## FeTe in P63/mmc, #194
r2SCAN+rVV10 results
formation energy: 0.0 eV per atom

## Hf2TaC2N in R-3m, #166
r²SCAN results
average volume per atom: 12 Å³ per atom

## Be7Sn3Bi2 in P-3m1, no spin
r2SCAN+rVV10 results
average volume per atom: 19 Å³ per atom

## NbB(112) surface in I41/amd, #141
r²SCAN results
E_vac − EF: 4.1 eV
measured: NbB (Cmcm): work function = 3.61 eV (298 K)

## La7Bi2Br6(311) surface in Fm-3m, #225
r²SCAN results
surface energy γ: 0.5 J/m²

## TiV4CrGa2 in P42/mcm, #132
r²SCAN results
bulk modulus: 121 GPa

## BaMg2Sn in Pnma, #62
r²SCAN results
theoretical density: 4.12 g/cm^3
cohesive energy per atom: 2.50 eV per atom
total DOS at the Fermi energy: 0.335 per eV per atom

## AuSnBO4 in P1, #1
r2SCAN+rVV10 results
formation energy: -1.7 eV per atom

## MoF4 in I4/mmm, #139
r2SCAN+U+rVV10 results
bulk modulus: 67 GPa

## LiMg2VNi2 in I41/amd, #141
r²SCAN results
magnetic moment per atom: 0.1 Bohr magnetons per atom

## CdTi2Te4 in Fd-3m, #227, double counting: fixed, bands: pbesol, kelvin: 600
PBEsol+DMFT at 600 K with a fixed double counting, paramagnetic results
Eg (DMFT, paramagnetic): 0.0 eV
mass renormalisation factor within DMFT: 2.33
Sommerfeld constant per formula unit calculated within DMFT: 67.3 mJ/(mol K²)
largest PM-state long-lived site magnetic moment along one axis calculated with DMFT: 0.89 μB
largest instantaneous local magnetic moment along one axis from DMFT: 1.65 μB

## Cu2Co3O5 in P-3m1, #164
r2SCAN+U results
magnetic moment per atom: 0.0 Bohr magnetons per atom

## AlZr2Se6 in R-3m
r2SCAN+rVV10 results
average volume per atom: 25 Å³ per atom

## Sr2Ga2SiO7 in P21, #4
r²SCAN results
average volume per atom: 14 Å³ per atom

## Fe8SiB15 in P1, #1, non-spin-polarized
r²SCAN results
theoretical density: 5.97 g/cm^3
cohesive energy per atom: 5.70 eV per atom
total DOS at the Fermi energy: 0.358 per eV per atom

## ScSbF6 in Pna21, #33
r2SCAN+rVV10 results
magnetic moment per atom: 0.0 Bohr magnetons per atom